DFT results

Task: estimate the r²SCAN result for BN in F4̄3m, cubic.
Answer: largest component of the Pockels tensor 0.12 pm/V, maximum electro-optic figure of merit n³r 1.15 pm/V and maximum electro-optic figure of merit n³r/ε (ε along the field) 0.17 pm/V

Task: estimate the r²SCAN result for Be2GeSiN4 in I-4.
Answer: largest component of the Pockels tensor 0.12 pm/V, maximum electro-optic figure of merit n³r 1.16 pm/V and maximum electro-optic figure of merit n³r/ε (ε along the field) 0.13 pm/V